First-principles data

We ran GGA-PBEsol on PbGe2Si3N8 (space group R-3m, No. 166) (remark: doubtful) and found that its static dielectric constant is 16.4.

We ran GGA-PBEsol on Mg2Si2AsP3 (space group C2, No. 5) (remark: doubtful) and found that its static dielectric constant is 11.7.

When SrCa2As2 (space group P-3m1, No. 164) ((0001)-plane biaxial strain: -2.4%) is calculated with r²SCAN, the static dielectric constant is 12.5.

When Fr2LuAgBr6 (space group Fm-3m, No. 225) (+1.5% axial strain along [110] at fixed cross-section) is calculated with GGA-PBEsol, the static dielectric constant is 11.1.

We ran GGA-PBEsol on Li2CdSiSe3Te (space group Cm, No. 8) and found that its static dielectric constant is 9.2.

We ran r2SCAN+D3(BJ) on ZnCu2SiS4 (space group Pmn21) and found that its static dielectric constant is 8.7.

When Ba2LaBiO6 (space group R-3, No. 148) is calculated with GGA-PBEsol, the static dielectric constant is 29.4.

We ran r²SCAN on LaLu3Se4F4 (space group Imm2, No. 44) (lattice parameters set to LaLu3S4F4 values) and found that its static dielectric constant is 17.0.

We ran r²SCAN on CsNaSeF6 (space group P312, No. 149) ((0001)-plane biaxial strain: +1%) and found that its static dielectric constant is 13.5.

When TlSbF4 (space group C2, No. 5) (lattice parameters set to TlAsF4 values) is calculated with GGA-PBEsol, the static dielectric constant is 10.9.

We ran r²SCAN on Li2ZrF6 (lithium hexafluorozirconate) (space group P-31m, No. 162) and found that its static dielectric constant is 9.1.

When wurtz-stannite Ag2CdSiS4 is calculated with r2SCAN+D4, the static dielectric constant is 8.6.